Computed values

When ordered Si0.5Ge0.5 (P63/mmc, hexagonal) is calculated with PW91, the density of states within about 0.2 eV of the Fermi level is 0.365 states/eV per atom and the mean Fermi velocity is 11.05 10⁵ m/s. We ran PBE on Ni8CoFe2Mn (Pmm2, orthorhombic) (under biaxial strain of -0.8% in the (010) plane) and found that its magnetic moment is 1.3 μB per atom. We ran LDA on rock-salt BaSe (Fm-3m, cubic) and found that its shear modulus (Hill average) is 24.31 GPa, its Young's modulus (Hill average) is 61.69 GPa, its elastic constant C11 is 105.2 GPa, its elastic constant C12 is 14.18 GPa and its elastic constant C44 is 15.54 GPa. When Bi2CSe (Cm) (on the lattice of Bi2CTe) is calculated with AM05, the density of states within about 0.2 eV of the Fermi level is 0.158 states/eV per atom and the mean Fermi velocity is 3.625 10⁵ m/s. When ordered W0.25Mo0.75S2 (Pmm2, orthorhombic) is calculated with r2SCAN+D3(BJ) (remark: doubtful), the electron effective mass is 0.72 electron masses. In the lab, PbO (P4/nmm) shows a band gap of 1.9 eV (litharge (α, tetragonal)). We ran rev-vdW-DF2 on alpha-PbO (P4/nmm) and found that its calculated band gap is 1.3 eV. When cubic AlP is calculated with LAK, the volume is 21 Å³ per atom. We ran r2SCAN+rVV10 on scheelite-type YAsO4 (I41/a, tetragonal) and found that its electron effective mass is 0.50 electron masses.